DFT results

## TlCu$_{2}$InCl$_{6}$ (No. 148)
vdW-DF-cx results
Voigt–Reuss–Hill shear modulus: 2.98 GPa
VRH Young's modulus: 8.59 GPa
second-order elastic constant C$_{11}$: 37.13 GPa
second-order elastic constant C$_{12}$: 22.19 GPa
second-order elastic constant C$_{13}$: 22.84 GPa

## CuAgIn$_{2}$S$_{4}$ (No. 82)
PET-OMAD-S (machine-learned potential) results
Voigt–Reuss–Hill shear modulus: 16.77 GPa
VRH Young's modulus: 46.42 GPa
maximum zone-centre phonon frequency ω$_{max}$ of the modelled cell: 312.6 cm-1
mixing energy relative to CuInS$_{2}$ and AgInS$_{2}$ in the I$\bar{4}$2d structure: 4.773 meV/atom
polycrystalline Poisson's ratio ν (Hill average): 0.384
longitudinal wave velocity of the polycrystalline aggregate: 4.245 km/s

## TaReMoP$_{3}$ (No. 8)
PET-MAD-S 1.6 (machine-learned potential) results
Voigt–Reuss–Hill shear modulus: 114.0 GPa
VRH Young's modulus: 289.5 GPa
polycrystalline Poisson's ratio ν (Hill average): 0.269
longitudinal wave velocity of the polycrystalline aggregate: 5.867 km/s
polycrystalline transverse sound velocity: 3.296 km/s
θ$_{D}$ from elastic constants: 446.2 K

## Sr$_{3}$Al$_{2}$O$_{6}$ (No. 139)
rigid-ion Morse (force field) results
Voigt–Reuss–Hill shear modulus: 35.81 GPa
VRH Young's modulus: 97.71 GPa
second-order elastic constant C$_{11}$: 157.9 GPa
second-order elastic constant C$_{12}$: 154.1 GPa
second-order elastic constant C$_{13}$: 64.43 GPa
second-order elastic constant C$_{33}$: 202.2 GPa

## ScFe$_{2}$In (No. 225)
LDA results
remark: doubtful
Voigt–Reuss–Hill shear modulus: 64.02 GPa
VRH Young's modulus: 169.1 GPa
second-order elastic constant C$_{11}$: 214.3 GPa
second-order elastic constant C$_{12}$: 128.7 GPa
second-order elastic constant C$_{44}$: 83.89 GPa
polycrystalline Poisson's ratio ν (Hill average): 0.321

## GaAl$_{2}$Sb$_{3}$ (No. 156)
PET-OMAD-S (machine-learned potential) results
Voigt–Reuss–Hill shear modulus: 27.79 GPa
VRH Young's modulus: 69.86 GPa
second-order elastic constant C$_{11}$: 90.78 GPa
second-order elastic constant C$_{12}$: 29.56 GPa
second-order elastic constant C$_{13}$: 23.40 GPa
second-order elastic constant C$_{33}$: 97.13 GPa

## K2PbZrTe4 (P2/m)
PBEsol results
Voigt–Reuss–Hill shear modulus: 17.33 GPa
VRH Young's modulus: 43.38 GPa
polycrystalline Poisson's ratio ν (Hill average): 0.252
longitudinal wave velocity of the polycrystalline aggregate: 3.112 km/s
polycrystalline transverse sound velocity: 1.793 km/s

## Sr2AuO2Br (R-3m)
BEEF-vdW results
Voigt–Reuss–Hill shear modulus: 16.98 GPa
VRH Young's modulus: 45.14 GPa
second-order elastic constant C$_{11}$: 73.24 GPa
second-order elastic constant C$_{12}$: 36.15 GPa
second-order elastic constant C$_{13}$: 25.72 GPa

## Zr$_{2}$CoNi (No. 11)
EAM (force field) results
remark: doubtful: it relaxed to a cell whose proportions differ from the given one's by over 8%
Voigt–Reuss–Hill shear modulus: 40.44 GPa
VRH Young's modulus: 109.9 GPa
polycrystalline Poisson's ratio ν (Hill average): 0.358
longitudinal wave velocity of the polycrystalline aggregate: 4.854 km/s
polycrystalline transverse sound velocity: 2.280 km/s
θ$_{D}$ from elastic constants: 303.1 K

## GaAl2P3 (Immm)
PET-OMAD-S (machine-learned potential) results
Voigt–Reuss–Hill shear modulus: 39.63 GPa
VRH Young's modulus: 105.4 GPa
polycrystalline Poisson's ratio ν (Hill average): 0.330
longitudinal wave velocity of the polycrystalline aggregate: 6.476 km/s
polycrystalline transverse sound velocity: 3.259 km/s
θ$_{D}$ from elastic constants: 431.2 K

## ordered In$_{0.75}$Ga$_{0.25}$Sb (No. 215)
PBEsol results
Voigt–Reuss–Hill shear modulus: 22.17 GPa
VRH Young's modulus: 57.06 GPa
second-order elastic constant C$_{11}$: 64.76 GPa
second-order elastic constant C$_{12}$: 34.54 GPa
second-order elastic constant C$_{44}$: 28.67 GPa
polycrystalline Poisson's ratio ν (Hill average): 0.287

## Ga7P6As (R3m)
PET-MAD-S 1.6 (machine-learned potential) results
Voigt–Reuss–Hill shear modulus: 47.68 GPa
VRH Young's modulus: 118.2 GPa
second-order elastic constant C$_{11}$: 148.2 GPa
second-order elastic constant C$_{12}$: 44.16 GPa
second-order elastic constant C$_{13}$: 34.59 GPa
second-order elastic constant C$_{33}$: 158.4 GPa

## Al$_{3}$NPAs (No. 156)
PBEsol results
Voigt–Reuss–Hill shear modulus: 37.74 GPa
VRH Young's modulus: 99.88 GPa
second-order elastic constant C$_{11}$: 137.4 GPa
second-order elastic constant C$_{12}$: 71.30 GPa
second-order elastic constant C$_{13}$: 57.59 GPa
second-order elastic constant C$_{33}$: 207.1 GPa

## Hg$_{2}$Be$_{3}$S$_{4}$Se (No. 160)
PET-OMat-S (machine-learned potential) results
Voigt–Reuss–Hill shear modulus: 24.58 GPa
VRH Young's modulus: 65.25 GPa
second-order elastic constant C$_{11}$: 83.30 GPa
second-order elastic constant C$_{12}$: 37.67 GPa
second-order elastic constant C$_{13}$: 47.81 GPa
second-order elastic constant C$_{33}$: 166.2 GPa

## Ba$_{2}$CuZnSn$_{2}$ (No. 187)
PET-OMAD-S (machine-learned potential) results
Voigt–Reuss–Hill shear modulus: 19.57 GPa
VRH Young's modulus: 50.17 GPa
second-order elastic constant C$_{11}$: 74.09 GPa
second-order elastic constant C$_{12}$: 36.54 GPa
second-order elastic constant C$_{13}$: 22.22 GPa
second-order elastic constant C$_{33}$: 48.42 GPa

## Ba2Cd3AgGe4 (C222)
PBEsol results
Voigt–Reuss–Hill shear modulus: 33.55 GPa
VRH Young's modulus: 84.22 GPa
polycrystalline Poisson's ratio ν (Hill average): 0.255
longitudinal wave velocity of the polycrystalline aggregate: 3.787 km/s
polycrystalline transverse sound velocity: 2.172 km/s
θ$_{D}$ from elastic constants: 250.5 K

## BaMg2As2 (I4/mmm)
PBEsol results
Voigt–Reuss–Hill shear modulus: 23.78 GPa
VRH Young's modulus: 60.56 GPa
second-order elastic constant C$_{11}$: 102.6 GPa
second-order elastic constant C$_{12}$: 13.98 GPa
second-order elastic constant C$_{13}$: 25.59 GPa

## TiZn$_{6}$Rh (No. 225)
PET-OMat-S (machine-learned potential) results
Voigt–Reuss–Hill shear modulus: 37.70 GPa
VRH Young's modulus: 102.6 GPa
second-order elastic constant C$_{11}$: 149.9 GPa
second-order elastic constant C$_{12}$: 109.5 GPa
second-order elastic constant C$_{44}$: 57.16 GPa
polycrystalline Poisson's ratio ν (Hill average): 0.361

## CuHg$_{2}$AlS$_{4}$ (No. 121)
PBEsol results
Voigt–Reuss–Hill shear modulus: 22.51 GPa
VRH Young's modulus: 61.22 GPa
second-order elastic constant C$_{11}$: 90.15 GPa
second-order elastic constant C$_{12}$: 61.40 GPa
second-order elastic constant C$_{13}$: 64.82 GPa

## TiCrC2 (R3m)
SevenNet-0 (machine-learned potential) results
Voigt–Reuss–Hill shear modulus: 68.14 GPa
VRH Young's modulus: 187.9 GPa
second-order elastic constant C$_{11}$: 357.8 GPa
second-order elastic constant C$_{12}$: 181.9 GPa
second-order elastic constant C$_{13}$: 184.8 GPa
second-order elastic constant C$_{33}$: 551.2 GPa

## MoCu$_{6}$Zn (No. 123)
MACE-MPA-0 (machine-learned potential) results
Voigt–Reuss–Hill shear modulus: 43.08 GPa
VRH Young's modulus: 117.2 GPa
second-order elastic constant C$_{11}$: 175.7 GPa
second-order elastic constant C$_{12}$: 110.6 GPa
second-order elastic constant C$_{13}$: 131.4 GPa
second-order elastic constant C$_{33}$: 154.7 GPa

## Ba3BeN2O (P4/mmm)
MACE-MPA-0 (machine-learned potential) results
Voigt–Reuss–Hill shear modulus: 22.45 GPa
VRH Young's modulus: 60.36 GPa
second-order elastic constant C$_{11}$: 103.0 GPa
second-order elastic constant C$_{12}$: 40.13 GPa
second-order elastic constant C$_{13}$: 43.74 GPa
second-order elastic constant C$_{33}$: 124.2 GPa

## Mo2Sn3Pb (Fmm2)
PET-OMat-S (machine-learned potential) results
Voigt–Reuss–Hill shear modulus: 66.46 GPa
VRH Young's modulus: 164.3 GPa
maximum zone-centre phonon frequency ω$_{max}$ of the modelled cell: 211.2 cm-1
mixing energy relative to MoSn$_{2}$ and MoPb$_{2}$ in the I4/mcm structure: 10.89 meV/atom
polycrystalline Poisson's ratio ν (Hill average): 0.236
longitudinal wave velocity of the polycrystalline aggregate: 4.463 km/s

## Ru$_{3}$Rh (No. 221)
PET-OMAD-S (machine-learned potential) results
Voigt–Reuss–Hill shear modulus: 209.6 GPa
VRH Young's modulus: 513.0 GPa
maximum zone-centre phonon frequency ω$_{max}$ of the modelled cell: 183.2 cm-1
mixing energy relative to Rh and Ru in the Fm$\bar{3}$m structure: 8.700 meV/atom
polycrystalline Poisson's ratio ν (Hill average): 0.224
longitudinal wave velocity of the polycrystalline aggregate: 6.837 km/s

## Zn$_{3}$InAlS$_{6}$ (No. 160)
rVV10 results
Voigt–Reuss–Hill shear modulus: 21.11 GPa
VRH Young's modulus: 56.70 GPa
second-order elastic constant C$_{11}$: 97.05 GPa
second-order elastic constant C$_{12}$: 48.31 GPa
second-order elastic constant C$_{13}$: 35.31 GPa
second-order elastic constant C$_{33}$: 110.1 GPa

## In$_{4}$P$_{2}$AsSb (No. 156)
PBEsol results
Voigt–Reuss–Hill shear modulus: 24.81 GPa
VRH Young's modulus: 64.77 GPa
second-order elastic constant C$_{11}$: 89.94 GPa
second-order elastic constant C$_{12}$: 42.55 GPa
second-order elastic constant C$_{13}$: 31.28 GPa
second-order elastic constant C$_{33}$: 109.7 GPa

## V2Mo3 (R-3m)
MACE-MPA-0 (machine-learned potential) results
Voigt–Reuss–Hill shear modulus: 93.70 GPa
VRH Young's modulus: 252.9 GPa
second-order elastic constant C$_{11}$: 387.9 GPa
second-order elastic constant C$_{12}$: 204.7 GPa
second-order elastic constant C$_{13}$: 234.8 GPa
second-order elastic constant C$_{33}$: 398.1 GPa

## HgGaAlSe$_{4}$ (No. 82)
PET-OMAD-S+D3(BJ) (machine-learned potential) results
Voigt–Reuss–Hill shear modulus: 21.34 GPa
VRH Young's modulus: 54.61 GPa
second-order elastic constant C$_{11}$: 57.27 GPa
second-order elastic constant C$_{12}$: 26.73 GPa
second-order elastic constant C$_{13}$: 36.06 GPa
second-order elastic constant C$_{33}$: 62.51 GPa

## ZrPdPt$_{7}$ (No. 42)
EAM (force field) results
Voigt–Reuss–Hill shear modulus: 32.00 GPa
VRH Young's modulus: 91.32 GPa
maximum zone-centre phonon frequency ω$_{max}$ of the modelled cell: 201.1 cm-1
mixing energy relative to ZrPt$_{8}$ and ZrPd$_{8}$ in the I4/mmm structure: -3.213 meV/atom
polycrystalline Poisson's ratio ν (Hill average): 0.427
longitudinal wave velocity of the polycrystalline aggregate: 3.718 km/s

## TaNbPt3 (Cmcm)
PET-OMAD-S (machine-learned potential) results
Voigt–Reuss–Hill shear modulus: 102.2 GPa
VRH Young's modulus: 266.1 GPa
polycrystalline Poisson's ratio ν (Hill average): 0.301
longitudinal wave velocity of the polycrystalline aggregate: 4.453 km/s
polycrystalline transverse sound velocity: 2.375 km/s
θ$_{D}$ from elastic constants: 315.2 K

## LiCd$_{2}$InSe$_{2}$S$_{2}$ (No. 42)
PET-OMat-S+D3(BJ) (machine-learned potential) results
Voigt–Reuss–Hill shear modulus: 15.44 GPa
VRH Young's modulus: 41.48 GPa
polycrystalline Poisson's ratio ν (Hill average): 0.343
longitudinal wave velocity of the polycrystalline aggregate: 3.724 km/s
polycrystalline transverse sound velocity: 1.819 km/s
θ$_{D}$ from elastic constants: 207.3 K

## HfNb$_{2}$Mo$_{3}$ (No. 65)
PET-OMat-S (machine-learned potential) results
Voigt–Reuss–Hill shear modulus: 48.41 GPa
VRH Young's modulus: 133.7 GPa
polycrystalline Poisson's ratio ν (Hill average): 0.381
longitudinal wave velocity of the polycrystalline aggregate: 4.918 km/s
polycrystalline transverse sound velocity: 2.160 km/s
θ$_{D}$ from elastic constants: 280.2 K